Computed values

Formula; Space group; Case; Functional; Remark; Density of states within about 0.4 eV of the Fermi level [states/eV per atom]
ThGeTe; I4/mmm; Cl_Te, on 1 of 10 sublattice sites; PBEsol; doubtful; 0.283